{"compound": "WP2", "space_group": "C2/m", "system": "(100) surface, 3.7 Å film", "method": "DFT-PBEsol", "mean distance to the nearest neighbour [Å]": 2.421, "distance between the film's outermost nuclei [Å]": 1.911, "shortest distance between two atoms [Å]": 2.415}
{"compound": "Ga2NP", "space_group": "No. 156", "method": "DFT-PBEsol", "volume [Å³/atom]": 15.5}
{"compound": "SnSiO4", "space_group": "No. 65", "system": "N-for-O substitution (N_O) (4-fold site), doped with 6.25% nitrogen", "method": "DFT-r2SCAN", "lattice constant a [Å]": 6.262, "lattice constant b [Å]": 6.450, "lattice constant c [Å]": 2.954, "mean distance from the doped site to its 4 nearest neighbours [Å]": 2.057, "change in volume per atom [%]": 0.938}
{"compound": "In3SbS4", "space_group": "No. 217", "method": "GW (G₀W₀@PBE)", "theoretical band gap [eV]": 1.32}